Q: What does SOGGA give for Mg4La2NdPd4 (Immm)?
A: The DOS within ~0.4 eV of EF is 1.094 states/eV per atom, the spin polarization ratio near the Fermi energy is 48.84 % and the largest on-site spin moment is 3.186 μ_B.

Task: estimate the DFT (PBEsol) result for layered LiNiO2 (under 8 GPa pressure).
Answer: magnetic moment 0.25 μB/atom